DFT results

PdLiPSe4 [I4/mcm] by DFT-r2SCAN => electron eff. mass (ab plane) 0.94 m₀, electron m* (∥ c) 0.21 m₀
Ti2Rb3Cl9 [Cmc2_1] by r2SCAN+U+rVV10 => effective mass of electrons along the crystallographic a axis 2.8 m₀, electron m* (∥ c) 6.3 m₀
LaPb2TlS4 [P2/m] by r2SCAN+rVV10 => m_e*[010] 0.35 m₀, electron effective mass m_e* at 10° to [101] 0.82 m₀, electron effective mass m_e* at 11° to [10−1] 2.3 m₀
WMo3Se4S4 [P-6m2] by r2SCAN+rVV10 => electron eff. mass (ab plane) 0.43 m₀
KC3O5N4H [P-1] by DFT-r2SCAN => electron effective mass m_e* at 12° to [1−10] 7.1 m₀, electron effective mass m_e* at 9° to [110] 21 m₀
CuSr2O2Br [R-3m] by DFT-r2SCAN => electron eff. mass (ab plane) 0.89 m₀, electron m* (∥ c) 1.5 m₀
MgSO3 [P2_1/c] by DFT-r2SCAN => m_e* at 3° from a 2.4 m₀, m_e*[010] 5.2 m₀, effective electron mass at 3° to the ab-plane normal 12 m₀
ZnNiCoO9P2 [Pnma] by r2SCAN+U => m_e*[010] 0.72 m₀, effective mass of electrons along the crystallographic a axis 34 m₀, electron m* (∥ c) 37 m₀
In4CdI6 [P4/mnc] by r2SCAN+rVV10 => electron eff. mass (ab plane) 0.32 m₀, electron m* (∥ c) 0.34 m₀
PuLa2Sr3N6 [C2/m] by DFT-r2SCAN => m_e*[010] 4.2 m₀, electron effective mass at 20° from the normal to the bc plane 4.2 m₀, electron effective mass at 20° from the c axis 6.2 m₀
FeTlO3 [Pnma] by r2SCAN+U => electron m* (∥ c) 0.27 m₀, effective mass of electrons along the crystallographic a axis 0.28 m₀, m_e*[010] 0.29 m₀
BaLaCuTiO6 [Pmma] by DFT-r2SCAN => effective mass of electrons along the crystallographic a axis 0.93 m₀, m_e*[010] 0.99 m₀